Simulation summary

Au [Im-3m] | DFT (PBEsol) | density of states at the Fermi energy 0.286 states/eV per atom | Fermi velocity averaged over the Fermi surface 14.03 10⁵ m/s | elastic stiffness constant C11 165.1 GPa | elastic stiffness constant C12 175.1 GPa | elastic stiffness constant C44 70.59 GPa
simple cubic Sb, 1 GPa | r2SCAN+rVV10 | density of states at the Fermi energy 0.440 states/eV per atom | Fermi velocity averaged over the Fermi surface 16.82 10⁵ m/s
vacancy-ordered double perovskite Rb2MoCl6 | DFT (PBEsol) | density of states at the Fermi energy 0.933 states/eV per atom | spin polarisation near the Fermi level 100 % | largest single-site spin moment (m_max) 1.315 μ_B
Bi2RuFeO6 [R3], +3% biaxial strain in the (0001) plane, other dimensions held | DFT (PBE) | density of states at the Fermi energy 0.465 states/eV per atom | spin polarisation near the Fermi level -99.99 % | largest single-site spin moment (m_max) 3.817 μ_B
Cu7Zn [P2/m] | PBE+D3(BJ) | density of states at the Fermi energy 0.295 states/eV per atom
δ-TiN | DFT (PBE) | density of states at the Fermi energy 0.430 states/eV per atom
PbSiGe2 [P3m1], ε_biax = -1.5% in the (0001) plane | DFT (LDA) | density of states at the Fermi energy 0.243 states/eV per atom
ordered TiSe1.5Te0.5 [P3m1] | LAK | density of states at the Fermi energy 0.382 states/eV per atom